Simulation summary

## zinc-blende GaP (F-43m), Zn on Ga's site next to Zn on Ga's site, charge -1, spin 1/2, about C2v symmetry, nucleus: P with 4 Ga at 2.36 to 2.38 Å, 7.7 Å from the atom with the most spin, mean of 2 alike
r2SCAN on HSE06 geometries results
remark: probably depends on the cell's size; the isotropic part lacks core polarization
isotropic ³¹P hyperfine coupling a: 16.4 MHz
axial ³¹P hyperfine coupling b (A∥ = a + 2b): 10.7 MHz

## zinc-blende InP (F-43m), O on P's site next to a vacancy of In, charge -1, spin 1/2, about Cs symmetry, nucleus: P with 3 In at 2.55 Å, with the most spin
DD-PBE0 on HSE06 geometries results
remark: the isotropic part lacks core polarization
isotropic ³¹P hyperfine coupling a: 227 MHz
axial ³¹P hyperfine coupling b (A∥ = a + 2b): 220 MHz

## wurtzite GaN (P63mc), As on N's site next to P on N's site, charge +1, spin 1/2, about C1 symmetry, nucleus: P with 4 Ga at 2.23 to 2.28 Å, part of the defect, 3.0 Å from the atom with the most spin
DD-PBE0 on HSE06 geometries results
remark: the isotropic part lacks core polarization
isotropic ³¹P hyperfine coupling a: 164 MHz
axial ³¹P hyperfine coupling b (A∥ = a + 2b): 104 MHz

## zircon-type ZrSiO4, complex formed by the H interstitial and a P substitutional on Si, charge -1, spin 1/2, about C1 symmetry, nucleus: P with 1 H at 1.38 Å and 4 O at 1.58 to 1.71 Å, part of the defect, 3.83 Å from the atom with the most spin
HSE06 results
remark: this charge is never the stable one; the isotropic part lacks core polarization
isotropic ³¹P hyperfine coupling a: 1.51 MHz
axial ³¹P hyperfine coupling b (A∥ = a + 2b): 2.24 MHz